Calculated properties

PBEsol predicts that a substitutional Ru impurity at the Fe site (RuFe) (8-fold site) in Fe5Al6 (space group C2/m, no. 12) (1-in-15 replacement) has an energy of substitution of -0.50 eV.

r2SCAN gives a substitutional Cd impurity at the Ag site (CdAg) in CaAgBi (space group Cmc2_1, no. 36) (1-in-8 replacement) an energy of substitution of 0.70 eV.

HSEsol gives TiTaCu (space group P4/nmm) a computed band gap Eg of 0.00 eV.

LDA gives the IrRhGe4 (1 1 0) surface (space group I4_1/amd, no. 141) (8.3 Å thin film) a vacuum work function of 4.77 eV.

r2SCAN predicts that a neutral Se self-interstitial (Se_i) in Hg3Zn5S5Se3 (space group P3m1, no. 156) (48-atom simulation cell) has a computed width of the largest electronic gap close to EF of 0.446 eV and a computed HOMO-LUMO energy gap ΔEHL of 0.446 eV.

HSE12 predicts that a substitutional Pb impurity at the Sr site (PbSr) in perovskite strontium hafnium sulfide (1-in-8 replacement) has a computed width of the largest electronic gap close to EF of 2.565 eV and a computed HOMO-LUMO energy gap ΔEHL of 2.565 eV.

HSE12s gives the MgRhSi2 (0 1 0) surface (space group Cmcm, no. 63) (13.4 Å thin film) a computed band gap Eg of 0.00 eV.

LDA predicts that the (100) surface of InAlS2 (space group I4/mcm) (11.7 Å film) has a vacuum work function of 5.17 eV.